Formula, System, Method, Remark, Result
SiMe3(NMe2) adsorbed on amorphous HfO2 with 6.7 F per nm², "coverage 0.84 per nm², intact", RPBE-D3//r2SCAN+rVV10, "not checked against measurements; one small patch, and a learned potential made the glass; the surface is metastable, as it has a lower form", adsorption energy (negative if bound) -1.43 eV
Al(CH3)Cl2 on the (111) surface of copper, -, optB88-vdW//rev-vdW-DF2, the same calculation in rev-vdW-DF2 missed its lab check, "adsorption energy (negative if bound) -1.25 eV; formation energy (against Al(s), CH4(g), HCl(g) and H2(g)) -3.03 eV"
"NH3 adsorbate on IrSi(011) with Si termination, indexed with axes b < a < c", -, r2SCAN+rVV10//rev-vdW-DF2, the same calculation in rev-vdW-DF2 missed its lab check, adsorption energy (negative if bound) -1.49 eV
Co(acac)2 adsorbed on Co/Si-terminated CoSi2(110), acac: acetylacetonate, RPBE//rev-vdW-DF2, the same calculation in rev-vdW-DF2 missed its lab check, "adsorption energy (negative if bound) -0.18 eV; formation energy (against Co(s), CH4(g), H2O(g) and H2(g)) 12.87 eV"
clean anatase TiO2(101) with adsorbed ZrCl4, "coverage 0.86 × 10¹⁴ cm⁻², molecular state", HSE06-D3//r2SCAN+rVV10, not checked against measurements, adsorption energy (negative if bound) -2.95 eV
atomic chlorine adsorbed on molybdenum (321), -, optB88-vdW//rev-vdW-DF2, the same calculation in rev-vdW-DF2 missed its lab check, adsorption energy (negative if bound) -4.68 eV; formation energy (against HCl(g) and H2(g)) -2.47 eV
"NH2/monolayer WSe2, freestanding", "coverage 0.66 × 10¹⁴ cm⁻², molecular state", rev-vdW-DF2//r2SCAN+rVV10, not checked against measurements, adsorption energy (negative if bound) -0.26 eV
"CoCp(CO)2 adsorbed on Si0.5Ge0.5(100)-(2×1), with one Cl on each dimer atom", "coverage 0.82 × 10¹⁴ cm⁻², molecular state", HSE06-D3//r2SCAN+rVV10, not checked against measurements; one random arrangement of the alloy, adsorption energy (negative if bound) -0.47 eV
N2O adsorbed on Ru(0001) precovered with 1.3 dmpd per nm², "1.59 nm² cell, dmpd: 2,4-dimethylpentadienyl", RPBE//rev-vdW-DF2, the same calculation in rev-vdW-DF2 missed its lab check on clean surfaces, adsorption energy (negative if bound) -0.41 eV
"CoCp2 adsorbed on hydroxylated monoclinic ZrO2(-111), with 4.5 bridging OH per nm²", "coverage 0.75 per nm², intact", RPBE-D3//r2SCAN+rVV10, not checked against measurements, adsorption energy (negative if bound) -0.82 eV
Si3H8 on the Si/Ti-terminated C54 TiSi2(131) surface (a < b < c setting), -, r2SCAN+rVV10//rev-vdW-DF2, the same calculation in rev-vdW-DF2 missed its lab check, adsorption energy (negative if bound) -2.44 eV; formation energy (against SiH4(g) and H2(g)) -2.26 eV
SiMe4 adsorbed on β-Si3N4(0001) with 6.0 NH2 and 6.0 NH per nm², "coverage 0.67 × 10¹⁴ cm⁻², molecular state", rev-vdW-DF2//r2SCAN+rVV10, not checked against measurements, adsorption energy (negative if bound) -0.36 eV
"dried amorphous SiO2 with strained, exposed Si sites, 1.4 free OH/nm² and adsorbed B2H6", "coverage 0.69 × 10¹⁴ cm⁻², molecular state", ωB97M-V//r2SCAN+rVV10, "the same calculation in r2SCAN+rVV10 missed its lab check; one small patch, and a learned potential made the glass; the surface is metastable, as it has a lower form", adsorption energy (negative if bound) -0.41 eV
NMe3 adsorbed on amorphous Al2O3 with 7.2 OH per nm², "coverage 0.90 × 10¹⁴ cm⁻², molecular state", r2SCAN+rVV10, "not checked against measurements; one small patch, and a learned potential made the glass; the surface is metastable, as it has a lower form", adsorption energy (negative if bound) -1.41 eV
"HCOOH adsorbate on a fluorinated wurtzite-type ZnO(10-10) slab, 11.9 F atoms/nm²", "coverage 0.75 × 10¹⁴ cm⁻², molecular state", RPBE-D3//r2SCAN+rVV10, "not checked against measurements; the surface is metastable, as it has a lower form; at best metastable, as a reacted form is lower in r2SCAN+rVV10", adsorption energy (negative if bound) -0.75 eV
"COS/monolayer MoS2, freestanding", "coverage 0.72 × 10¹⁴ cm⁻², molecular state", r2SCAN+rVV10, not checked against measurements, adsorption energy (negative if bound) -0.21 eV
"aniline adsorbed on Si(111), with one CH3 on each top Si atom", "coverage 0.87 × 10¹⁴ cm⁻², molecular state", HSE06-D3//r2SCAN+rVV10, not checked against measurements, adsorption energy (negative if bound) -0.45 eV
Pt(MeCp)Me3 adsorbed on bare bixbyite Y2O3(111), "coverage 0.52 × 10¹⁴ cm⁻², molecular state", RPBE-D3//r2SCAN+rVV10, "not checked against measurements; partly dissociated, with a bond stretched by over 18%", adsorption energy (negative if bound) -1.29 eV
"GeH4 on the Ge(100)-(2×1):Cl surface, one Cl on every dimer atom", "coverage 0.78 × 10¹⁴ cm⁻², molecular state", r2SCAN+rVV10, not checked against measurements, adsorption energy (negative if bound) -0.14 eV
Zn(C2H5)(acac)* on Ir(111), acac: acetylacetonate, r2SCAN+rVV10//rev-vdW-DF2, the same calculation in rev-vdW-DF2 missed its lab check, "adsorption energy (negative if bound) -3.30 eV; formation energy (against Zn(s), CH4(g), H2O(g) and H2(g)) 4.58 eV"
OH on unpassivated GaN(10-10), "coverage 1.01 × 10¹⁴ cm⁻², molecular state", HSE06-D3//r2SCAN+rVV10, not checked against measurements, adsorption energy (negative if bound) -2.77 eV
Al(NMe2)3 adsorbed on bare Rh(111), "coverage 1.01 × 10¹⁴ cm⁻², molecular state", rev-vdW-DF2, "the same calculation in r2SCAN+rVV10 missed its lab check; counts from the monomer, though the vapour can be largely dimers", adsorption energy (negative if bound) -3.24 eV
CO2 adsorbed on the Si-terminated NbSi2(10-12) surface, -, r2SCAN+rVV10//rev-vdW-DF2, "the same calculation in rev-vdW-DF2 missed its lab check; the surface itself rearranges; some starts fell apart, so it may be short-lived", "adsorption energy (negative if bound) -0.64 eV; formation energy (against H2O(g), CH4(g) and H2(g)) 1.68 eV"
H2S on AlN(0001) where each top Al atom carries either NH2 (three in four) or NH3 (one in four), "coverage 1.00 × 10¹⁴ cm⁻², molecular state", RPBE-D3//r2SCAN+rVV10, not checked against measurements; the slab has an unscreened polarization field, adsorption energy (negative if bound) -0.28 eV
C2H2 adsorbed on W(110), -, rev-vdW-DF2, this method missed its lab check, adsorption energy (negative if bound) -4.53 eV; formation energy (against CH4(g) and H2(g)) -0.02 eV
CF4 on the TiN(111) surface passivated by a complete layer of NH where the next N layer would be, "coverage 1.08 × 10¹⁴ cm⁻², molecular state", rev-vdW-DF2, not checked against measurements; an idealized termination, adsorption energy (negative if bound) -0.15 eV
C2H4 adsorbed on bare rutile SnO2(110), "coverage 0.78 per nm², intact", r2SCAN+rVV10, depends on the slab's thickness, adsorption energy (negative if bound) -1.69 eV
AlMe3 adsorbed on bare β-Ga2O3(010), "coverage 0.73 × 10¹⁴ cm⁻², molecular state", RPA@PBEsol//r2SCAN+rVV10, "not checked against measurements; partly dissociated, with a bond stretched by over 18%; counts from the monomer, though the vapour can be largely dimers; the surface is metastable, as it has a lower form; at best metastable, as a reacted form is lower in r2SCAN+rVV10", adsorption energy (negative if bound) -2.35 eV
HCl* on diamond(100)-2×1 with singly H-terminated dimer atoms, "coverage 0.99 × 10¹⁴ cm⁻², molecular state", CCSD(T)-corrected RPA+rSE//r2SCAN+rVV10, not checked against measurements, adsorption energy (negative if bound) -0.14 eV
SiBr3N(CH3)2 adsorbed on Si-terminated t-WSi2(112), -, optB88-vdW//rev-vdW-DF2, the same calculation in rev-vdW-DF2 missed its lab check, "adsorption energy (negative if bound) -1.13 eV; formation energy (against CH4(g), NH3(g), SiH4(g), HBr(g) and H2(g)) -2.20 eV"
surface-bound I atom on Si-terminated TaSi2(10-12), -, r2SCAN+rVV10//rev-vdW-DF2, the same calculation in rev-vdW-DF2 missed its lab check; the surface itself rearranges, adsorption energy (negative if bound) -2.81 eV; formation energy (against HI(g) and H2(g)) -1.72 eV